Computed values

CaBi2Sb in P4/mmm, #123 was studied in r²SCAN+rVV10, where its N_3d(E_F) of Ca in states/(eV·Ca atom) equals 0.21, its N_6s(E_F) of Bi in states/(eV·Bi atom) equals 0.033, its N_6p(E_F) of Bi in states/(eV·Bi atom) equals 0.41, its N_5s(E_F) of Sb in states/(eV·Sb atom) equals 0.041 and its N_5p(E_F) of Sb in states/(eV·Sb atom) equals 0.44.

RbAlBr4 in Pnma was studied in r²SCAN+rVV10, where its average Bader volume of Rb equals 31.0 Å³, its average Bader volume of Al equals 5.2 Å³ and its average Bader volume of Br equals 42.8 Å³.

Within r2SCAN meta-GGA, Ag4ZnGa5 in C2/m, #12 is found to have a CIE 1976 lightness of 90, an a* (CIELAB colour) of 0.00, a CIELAB b* (+ yellow, − blue) of 6 and a C* value in CIELAB color space of 6.

Sc4PTe2Se in P2/m, #10 was studied in r2SCAN meta-GGA, where its electronic DOS at the Fermi energy equals 0.49 per eV per atom.